First-principles data

tetragonal Sn2P (I41/amd), +2.25% biaxial strain in (001), no Poisson relaxation
functional: PET-MAD-S 1.6 (machine-learned potential)
energy relative to the unstrained cell: 9.555 meV/atom
mean in-plane stress, positive in tension: 2.754 GPa

Sc2AlN3 (P-3m1), +2% uniaxial strain along [11-20]
functional: PET-MAD-S 1.6 (machine-learned potential)
energy relative to the unstrained cell: 4.782 meV/atom
uniaxial stress, positive in tension: 7.328 GPa

Pb2HfTiO6 (P4mm), +1% uniaxial strain along [001]
functional: PBEsol
energy relative to the unstrained cell: 0.299 meV/atom
uniaxial stress, positive in tension: 0.921 GPa

SnZrS2Te2, sheet, biaxial in-plane strain ε = +0.75%
functional: PET-MAD-S 1.6 (machine-learned potential)
energy relative to the unstrained cell: 1.040 meV/atom
mean in-plane stress, positive in tension: 0.505 N/m

monoclinic Sb4Se3SI4 (Pm), uniaxial strain ∥ [100]: +1%
functional: PET-OMAD-S+D3(BJ) (machine-learned potential)
energy relative to the unstrained cell: 0.302 meV/atom
uniaxial stress, positive in tension: 0.345 GPa

w-BN, +2% equibiaxial strain in (0001)
functional: GFN1-xTB (tight binding)
energy relative to the unstrained cell: 14.90 meV/atom
mean in-plane stress, positive in tension: 19.37 GPa

tetragonal In2PSb (P-4m2), +3.6% shear, axes [100] and [001]
functional: PBE+D3(BJ)
energy relative to the unstrained cell: 3.633 meV/atom
shear stress: 1.091 GPa

Mg2ZnO3 (P-3m1), +3% biaxial strain in the (0001) plane
functional: rigid-ion Morse (force field)
energy relative to the unstrained cell: 17.55 meV/atom
mean in-plane stress, positive in tension: 9.521 GPa

Mo2S3Se, sheet, biaxial in-plane strain ε = -2.4%
functional: PBEsol
energy relative to the unstrained cell: 18.71 meV/atom
mean in-plane stress, positive in tension: -4.378 N/m

Sc4AlN5 (R-3m), -1.5% uniaxial strain along [11-20]
functional: PET-OMat-S (machine-learned potential)
energy relative to the unstrained cell: 2.698 meV/atom
uniaxial stress, positive in tension: -5.381 GPa

trigonal ScAlN2 (P-3m1), +1.5% biaxial strain in (0001), no Poisson relaxation
functional: PET-OMAD-S (machine-learned potential)
energy relative to the unstrained cell: 7.573 meV/atom
mean in-plane stress, positive in tension: 8.126 GPa

rock-salt LaAs (Fm-3m), uniaxial strain ∥ [111]: +1%
functional: PBEsol
energy relative to the unstrained cell: 0.663 meV/atom
uniaxial stress, positive in tension: 0.771 GPa

TlInS2-II, +6.75% shear, axes [0001] and [11-20]
functional: LDA
energy relative to the unstrained cell: 9.806 meV/atom
shear stress: 2.018 GPa

Ba2ZrTiO6 (P4mm), -3.6% biaxial strain in the (001) plane, other dimensions held
functional: MACE-MPA-0+D3(BJ) (machine-learned potential)
energy relative to the unstrained cell: 49.53 meV/atom
mean in-plane stress, positive in tension: -17.02 GPa

MgAl (P2/m), +1% uniaxial strain along [001]
functional: PBEsol
remark: doubtful
energy relative to the unstrained cell: 0.244 meV/atom

rutile TiO2, +1% equibiaxial strain in (001)
functional: GFN1-xTB (tight binding)
energy relative to the unstrained cell: 1.308 meV/atom
mean in-plane stress, positive in tension: 2.250 GPa

zinc-blende GaAs (F-43m), +0.75% biaxial strain in the (110) plane
functional: GFN1-xTB (tight binding)
energy relative to the unstrained cell: 0.895 meV/atom
mean in-plane stress, positive in tension: 0.809 GPa

rhombohedral In2Ga2AlAs5 (R3m), +1% equibiaxial strain in (0001)
functional: PBEsol
energy relative to the unstrained cell: 1.940 meV/atom
mean in-plane stress, positive in tension: 1.280 GPa

tetragonal W2MoGe3Si3 (I4mm), +2% biaxial strain in (001), no Poisson relaxation
functional: r²SCAN
energy relative to the unstrained cell: 16.77 meV/atom
mean in-plane stress, positive in tension: 9.171 GPa

ZrV5CN5 (P3m1), +2% biaxial strain in the (0001) plane
functional: r²SCAN
remark: doubtful
energy relative to the unstrained cell: 14.62 meV/atom

orthorhombic perovskite BaTiO3, uniaxial strain ∥ [100]: +1.5%
functional: PBE
energy relative to the unstrained cell: 1.597 meV/atom
uniaxial stress, positive in tension: 2.602 GPa

α-quartz SiO2, uniaxial strain ∥ [1-100]: -1.5%
functional: PBEsol
energy relative to the unstrained cell: 0.844 meV/atom
uniaxial stress, positive in tension: -1.025 GPa

tetragonal Ba2ZrPbO6 (P4/mmm), -1.5% equibiaxial strain in (001)
functional: PET-OMAD-S+D3(BJ) (machine-learned potential)
energy relative to the unstrained cell: 6.754 meV/atom
mean in-plane stress, positive in tension: -5.012 GPa

tetragonal Zr3Nb3C2N4 (P4mm), +1.5% equibiaxial strain in (001)
functional: PBE
remark: doubtful
energy relative to the unstrained cell: 10.26 meV/atom

orthorhombic NbWTe4 (Pmn21), +2.4% biaxial strain in (100), no Poisson relaxation
functional: PBE+D3(BJ)
remark: doubtful
energy relative to the unstrained cell: 11.32 meV/atom

orthorhombic BaPbZr2O6 (Pmm2), uniaxial strain ∥ [010]: +0.5%
functional: SevenNet-0 (machine-learned potential)
energy relative to the unstrained cell: 0.246 meV/atom
uniaxial stress, positive in tension: 0.985 GPa

monoclinic Al4PAs2Sb (Pm), -1.5% equibiaxial strain in (010)
functional: GFN1-xTB (tight binding)
energy relative to the unstrained cell: 3.559 meV/atom
mean in-plane stress, positive in tension: -1.602 GPa

tetragonal GeSiO4 (I41md), uniaxial strain ∥ [110]: -1%
functional: rigid-ion Morse (force field)
energy relative to the unstrained cell: 0.976 meV/atom
uniaxial stress, positive in tension: -3.511 GPa

alpha-Ge3N4, +2% strain along the [0001] axis, no transverse cell relaxation
functional: PET-OMat-S+D3(BJ) (machine-learned potential)
energy relative to the unstrained cell: 4.765 meV/atom
uniaxial stress, positive in tension: 6.085 GPa

hexagonal K3P (P63/mmc), +1.8% shear, axes [1-100] and [0001]
functional: PET-MAD-S 1.6 (machine-learned potential)
energy relative to the unstrained cell: 0.347 meV/atom
shear stress: 0.118 GPa

IrNi3Si4 (Pm), +2% biaxial strain in the (100) plane, other dimensions held
functional: GFN1-xTB (tight binding)
remark: doubtful: it relaxed to a cell whose proportions differ from the given one's by over 8%
energy relative to the unstrained cell: 8.449 meV/atom
mean in-plane stress, positive in tension: 4.084 GPa

Hg2SeTe (R3m), +1% biaxial strain in the (10-10) plane
functional: LDA
energy relative to the unstrained cell: 1.170 meV/atom
mean in-plane stress, positive in tension: 0.622 GPa